Computed values

DD-PBE0 on HSE06 geometries run on ordered Hf0.5Zr0.5O2 (Pc), La-W pair (LaZr–WHf), polar orthorhombic phase, Hf and Zr in alternate (001) planes, charge -3, spin 1, about C1 symmetry, nucleus: W with 6 O at 2.07 to 2.29 Å and 1 Zr at 2.85 Å, part of the defect and with the most spin finished: net spin on the atom (in its Voronoi cell) = 1.508 electrons
PBEsol on HSE06 geometries run on c-elemental silicon, In-Co pair (In_Si–Co_i), charge 0, spin 1, about C3v symmetry, nucleus: Co with 9 Si at 2.46 to 2.80 Å and 1 In at 2.57 Å, part of the defect and with the most spin finished: net spin on the atom (in its Voronoi cell) = 1.286 electrons
r2SCAN on HSE06 geometries run on monoclinic hafnium(IV) oxide (P21/c), substitutional Ag on the Hf site (AgHf), charge +2, spin 1/2, about C1 symmetry, nucleus: Hf with 7 O at 2.01 to 2.28 Å, 2.2 Å from the atom with the most spin, mean of 2 alike finished: net spin on the atom (in its Voronoi cell) = -0.010 electrons
DD-PBE0 on HSE06 geometries run on hexagonal lanthanum sesquioxide (P-3m1), substitutional Sn on the La site (SnLa), charge 0, spin 1/2, about C3v symmetry, nucleus: La with 7 O at 2.35 to 2.78 Å, 6.43 Å from the atom with the most spin (remark: this charge is never the stable one) finished: net spin on the atom (in its Voronoi cell) = 0.001 electrons
DD-PBE0 on HSE06 geometries run on monoclinic zirconium(IV) oxide (P21/c), Ga-Nb pair (GaZr–NbZr), charge -1, spin 1/2, about C1 symmetry, nucleus: Zr with 7 O at 2.06 to 2.27 Å, 3.43 Å from the atom with the most spin finished: net spin on the atom (in its Voronoi cell) = 0.007 electrons
DD-PBE0 on HSE06 geometries run on 4H-carborundum (P63mc), pair made of substitutional vanadium on the Si site and a native C interstitial, 4H polytype, charge 0, spin 1/2, on the quasi-cubic site of Si, about Cs symmetry, nucleus: V with 5 C at 1.87 to 2.04 Å, part of the defect and with the most spin finished: net spin on the atom (in its Voronoi cell) = 0.651 electrons
r2SCAN on HSE06 geometries run on diamond-cubic germanium, Al-S pair (AlGe–SGe), at the measured lattice, charge 0, spin 1/2, about C3v symmetry, nucleus: Ge with 4 Ge at 2.45 to 2.46 Å, 9.78 Å from the atom with the most spin, mean of 3 alike (remark: the cell is far too small for this state; sensitive to the k-mesh) finished: net spin on the atom (in its Voronoi cell) = 0.004 electrons
DD-PBE0 on HSE06 geometries run on monoclinic gallium sesquioxide, Li-Si pair (LiGa–SiGa), charge +1, spin 1, on the Ga site with 4 O at a mean 1.84 Å and the Ga site with 4 O at a mean 1.84 Å, about C1 symmetry, nucleus: Si with 4 O at 1.61 to 1.67 Å, part of the defect, 3.52 Å from the atom with the most spin finished: net spin on the atom (in its Voronoi cell) = 0.000 electrons
PBEsol on HSE06 geometries run on zircon-type hafnium(IV) silicate, substitutional Mn on the Hf site (MnHf), charge +1, spin 2, about Cs symmetry, nucleus: Hf with 8 O at 2.06 to 2.38 Å, 3.9 Å from the atom with the most spin (remark: the ground state is unsure) finished: net spin on the atom (in its Voronoi cell) = -0.006 electrons
r2SCAN on HSE06 geometries run on zinc-blende indium monophosphide, substitutional As on the In site (AsIn), charge +1, spin 1/2, about Td symmetry, nucleus: In with 4 P at 2.56 to 2.57 Å, 6.5 Å from the atom with the most spin, mean of 12 alike finished: net spin on the atom (in its Voronoi cell) = 0.002 electrons
PBEsol on HSE06 geometries run on beta-trisilicon tetranitride, Al-B pair (AlSi–BSi), charge -1, spin 1/2, about Cs symmetry, nucleus: Si with 4 N at 1.73 to 1.74 Å, 3.39 Å from the atom with the most spin, mean of 2 alike finished: net spin on the atom (in its Voronoi cell) = 0.001 electrons
r2SCAN on HSE06 geometries run on cubic diamond (carbon), O-Sn pair (OC–SnC), charge +1, spin 1/2, about Cs symmetry, nucleus: Sn with 1 O at 1.88 Å and 5 C at 1.88 to 2.58 Å, part of the defect, 2.61 Å from the atom with the most spin finished: net spin on the atom (in its Voronoi cell) = 0.012 electrons
r2SCAN on HSE06 geometries run on 2H-aluminium nitride, substitutional Co on the Al site (CoAl), charge +1, spin 5/2, about C3v symmetry, nucleus: Co with 4 N at 1.90 Å, part of the defect and with the most spin finished: net spin on the atom (in its Voronoi cell) = 3.060 electrons
DD-PBE0 on HSE06 geometries run on rutile SnO2 (P42/mnm), Sc on Sn's site, charge +1, spin 1, about C2v symmetry, nucleus: Sn with 6 O at 2.04 to 2.07 Å, 4.73 Å from the atom with the most spin, mean of 2 alike finished: net spin on the atom (in its Voronoi cell) = 0.000 electrons
DD-PBE0 on HSE06 geometries run on cubic yttrium sesquioxide (Ia-3), Ca-N pair (CaY–NO), charge +2, spin 1, on the Y site with 6 O at a mean 2.28 Å, about C1 symmetry, nucleus: Y with 6 O at 2.13 to 2.62 Å, 3.37 Å from the atom with the most spin finished: net spin on the atom (in its Voronoi cell) = 0.006 electrons
HSE06 run on tetragonal SrTiO3 (I4/mcm), Cr on Ti's site, charge -1, spin 3/2, about C1 symmetry, nucleus: Ti with 6 O at 1.91 to 2.02 Å, 3.88 Å from the atom with the most spin, mean of 3 alike (remark: some of the distortion may be the host's own; its structure isn't quite that of the measured centre) finished: net spin on the atom (in its Voronoi cell) = 0.009 electrons, net p spin on the atom (in its PAW sphere) = -0.001 electrons, net d spin on the atom (in its PAW sphere) = 0.009 electrons
DD-PBE0 on HSE06 geometries run on zinc-blende Si0.5Ge0.5, substitutional Ta on the Si site (TaSi), an ordered alloy, charge 0, spin 1/2, about D2d symmetry, nucleus: Ge with 4 Si at 2.39 to 2.40 Å, 6.07 Å from the atom with the most spin, mean of 8 alike finished: net spin on the atom (in its Voronoi cell) = 0.002 electrons